monoclinic CuAgB<sub>2</sub>O<sub>4</sub> [C2] by LDA (remark: doubtful: it includes the strain energy of another functional's geometry) → E<sub>mix</sub> (ref. AgBO<sub>2</sub> and CuBO<sub>2</sub>, both C2/c) 27.10 meV per atom